First-principles data

compound & space group & functional & bulk elastic modulus [GPa] \\
\hline
TiMn & Pm-3m & r2SCAN & 85 \\
Ag2CdSiTe3Se & Cm & r2SCAN+rVV10 & 47 \\
CuZnW$_2$O$_8$ & P1 & r2SCAN+U & 126 \\
Co$_3$Ni & Pm$\bar{3}$m & r2SCAN & 214 \\
KPrSiS$_4$ & P2$_1$ & r2SCAN & 24 \\
Mg2Cd2TeSe3 & C2 & r2SCAN & 47 \\
CrAl$_3$ & I4/mmm & r2SCAN & 102 \\
RbSc$_5$S$_8$ & C2/m & r2SCAN & 50 \\
ZrW$_3$N$_4$ & Pm$\bar{3}$m & r2SCAN & 344 \\
ScV$_2$O$_4$ & I4$_1$/amd & r2SCAN & 189 \\
FeCo$_3$Al$_2$ & P$\bar{3}$m1 & r2SCAN & 192 \\
Hf$_2$AlSi$_2$ & Pbam & r2SCAN & 143 \\